Simulation summary

At the r²SCAN with semicore states level, an O atom (bonded to 3 In at 2.07 to 2.12 Å) in amorphous InGaZnO4 of low density (5.24 g/cm³) (defect-free, quenched sample 1) (remark: such values missed their lab check; a learned potential made the glass) shows a nuclear quadrupole coupling constant C_Q of ¹⁷O of 4.71 MHz.